DFT results

| formula | case | functional | remark | result |
|---|---|---|---|---|
| α-cristobalite SiO2(101) with 4.9 single silanols per nm² | reaction O-GaMe2* + H2O + H2O → O-GaMe(OH)* + CH4 + H2O (co-reactant's ligand exchange; following O-H* + GaMe3 → O-GaMe2* + CH4; the grafted Ga is bonded to one O and one OH of the surface), 1.63 nm² cell | transition-state theory on rev-vdW-DF2//r2SCAN+rVV10 | r2SCAN+rVV10 missed its lab check on barriers | log k (base 10, s⁻¹) referenced to the adsorbed state, T = 100 °C -1.3; log k (base 10, s⁻¹) referenced to the adsorbed state, T = 200 °C 1.6; log k (base 10, s⁻¹) referenced to the adsorbed state, T = 300 °C 3.5; log k (base 10, s⁻¹) referenced to the adsorbed state, T = 400 °C 4.9 |
| otherwise clean Si(001)-2×1, strained by +1.5% in its plane | reaction H* + H* → H2(g) (recombinative desorption) at neighbouring atoms of two dimers in one row (Si-H and Si-H), 2.44 nm² cell | transition-state theory on rev-vdW-DF2//r2SCAN+rVV10 | r2SCAN+rVV10 missed its lab check on barriers; a bare dimer is flat rather than buckled in some state; on this stretched face a flat dimer may be lower | log10 of the rate constant in s⁻¹ at 400 °C -0.8; log10 of the rate constant in s⁻¹ at 600 °C 2.6; log10 of the rate constant in s⁻¹ at 800 °C 4.7; log10 of the rate constant in s⁻¹ at 1000 °C 6.2 |
| clean Si(001)-2×1, with its top layer of Ge | reaction BH3(g) → BH2* + H* (dissociative adsorption) at the two atoms of one dimer (bare Ge and bare Ge), 2.36 nm² cell | transition-state theory on rev-vdW-DF2//r2SCAN+rVV10 | r2SCAN+rVV10 missed its lab check on barriers | log k (base 10, s⁻¹) referenced to the adsorbed state, T = 400 °C 12.1; log k (base 10, s⁻¹) referenced to the adsorbed state, T = 600 °C 12.3 |